First-principles data

| formula | symmetry | case | functional | remark | result |
|---|---|---|---|---|---|
| Zn–Cl bond cleavage in adsorbed ZnCl on Ru(0001), leaving Zn* and Cl* | - | - | rev-vdW-DF2 | - | Zn–Cl distance in the transition state, breaking bond 2.46 Å; ν‡ (magnitude of the imaginary frequency, fixed slab) 24 cm⁻¹; net atomic Bader charges summed over the adsorbate in the transition state -0.12 e; ZPVE correction to the forward barrier height -0.01 eV |
| vacancy-compensated La-doped Pca2₁ Hf0.5Zr0.5O2, La on 6.25% of cation sites and vacancies on 1.56% of O sites | - | (001) film at -1% biaxial strain, one quasi-random Hf15Zr15La2O63 cell | r2SCAN meta-GGA | not checked against measurements | average clamped static dielectric constant 23.8; static dielectric constant perpendicular to the film plane at constant strain 26.1; tr(ε_∞)/3 4.84; static k value along the long a-axis at fixed strain 20.9; ε_b at fixed strain (static) 24.4; static dielectric constant along the polar c axis at fixed strain 26.1 |
| monoclinic HfO2 | P21/c, monoclinic | N–H defect pair (N_i–H_i), charge +1, spin 1/2, about C1 symmetry, nucleus: O with 1 N at 1.35 Å and 3 Hf at 2.17 to 2.33 Å, 1.35 Å from the atom with the most spin | HSE06 hybrid DFT | this charge is never the stable one | p-projected spin magnetization within the atom's PAW sphere 0.137 electrons |
| clean TiN (100) facet | - | reaction [CH3O]* + Mo(PhEt)2 → [CH3O]Mo(PhEt)* + PhEt (Mo(PhEt)2 = bis(ethylbenzene)molybdenum) at a full inhibitor layer of trimethoxy(propyl)silane (bound by Si(nPr)(OMe)3 → SiC5H13O2* + CH3O*; 1.7 per nm²), less one molecule per cell,, 1.78 nm² cell, gas at 10 Pa | transition-state theory on rev-vdW-DF2//r2SCAN+rVV10 | not checked against measurements; from a constrained structure, not a true saddle; its electronic state is in doubt; with estimated vibrations | log10 of the site-normalized net reaction rate in s⁻¹ at 150 °C, with competing channels neglected -22.1; log10 of the site-normalized net reaction rate in s⁻¹ at 250 °C, with competing channels neglected -18.2; log10 of the site-normalized net reaction rate in s⁻¹ at 350 °C, with competing channels neglected -15.6 |
| one Al atom on free-standing pristine monolayer 1H-MoS2, at 2% biaxial tension | - | at the transition state for passing through | r2SCAN+rVV10 | - | out-of-plane distance from the centre plane of the sheet 0.95 Å; Bader charge on the Al atom 2.30 e; Hirshfeld spin population of Al, N↑ − N↓ 0.05 Bohr magnetons; total magnetic moment 1 Bohr magnetons; minimum Al–S separation 2.10 Å; minimum Al–Mo separation 2.44 Å |
| Cu2O(100) with 5.6 bridging OH per nm² (a model of copper's native oxide) | - | bis(ethylcyclopentadienyl)ruthenium adsorbed on a full inhibitor layer of (dimethylamino)trimethylsilane (bound by SiMe3(NMe2) + H* → SiC3H9* + C2H7N; 2.8 per nm²), 1.43 nm² cell | transition-state theory on r2SCAN+rVV10 | not checked against measurements; with estimated vibrations | Arrhenius E_des for intact molecular desorption at 250 °C 0.57 eV; log₁₀ of the Arrhenius prefactor for desorption of the intact molecule, in s⁻¹, at 250 °C 18.2; 150 °C rate constant for desorption as the intact molecule, as log10(k/s⁻¹) 11.4; 250 °C rate constant for desorption as the intact molecule, as log10(k/s⁻¹) 12.8 |
| SiHF3 adsorbate on (021)-oriented C49 TiSi2 terminated by its Si plane (lattice constants a < c < b) | - | - | rev-vdW-DF2 | - | change in zero-point energy upon adsorption 0.02 eV; net Bader charge of the adsorbate -0.04 e; Δφ on adsorption at 1.36 nm² per adsorbate 0.12 eV; highest unscaled harmonic adsorbate frequency ω_max 2292 cm⁻¹ |
| Si(001)-(2×1)-Cl surface with SB steps (rebonded) | - | reaction PH3(g) + Cl* → PH2* + HCl(g) (exchange with a surface group; the two bonds swap partners) at a surface Si atom that is rebonded to a step, 4.73 nm² cell | HSE06-D3(BJ)//r2SCAN+rVV10 | not checked against measurements; a higher saddle may lie on the way; the saddle covers only a later part of the step | E_a (relative to the adsorbed state) 0.94 eV; relative energy of the transition state (zero = separated reactants) 0.56 eV; reverse barrier from the adsorbed products 0.13 eV |